- baddeleyite (zirconia), Hf(Zr)–Ge(Zr) center, charge +1, spin 1/2, about C1 symmetry, nucleus: Zr with 7 O at 2.03 to 2.22 Å, 2.22 Å from the atom with the most spin: DD-PBE0 on HSE06 geometries (remark: the isotropic part is numerically unsure by about 3 MHz; the isotropic part lacks core polarization) isotropic ⁹¹Zr HFCC 8.84 MHz
- zirconium silicate (I4₁/amd), V(O)–Al(Si) center, charge 0, spin 1/2, about Cs symmetry, nucleus: Zr with 7 O at 2.09 to 2.23 Å, 3.07 Å from the atom with the most spin: DD-PBE0 on HSE06 geometries (remark: the isotropic part is numerically unsure by about 3 MHz; the isotropic part lacks core polarization) isotropic ⁹¹Zr HFCC -1.03 MHz
- ordered Hf₀.₅Zr₀.₅O₂ (Pc), Si(Hf)–La(Zr) center, polar orthorhombic phase, Hf and Zr in alternate (001) planes, charge 0, spin 1/2, about C1 symmetry, nucleus: Zr with 7 O at 2.03 to 2.41 Å, 2.05 Å from the atom with the most spin: DFT-HSE06 (remark: a lower, rearranged state exists; the isotropic part is numerically unsure by about 3 MHz; the isotropic part lacks core polarization) isotropic ⁹¹Zr HFCC 8.65 MHz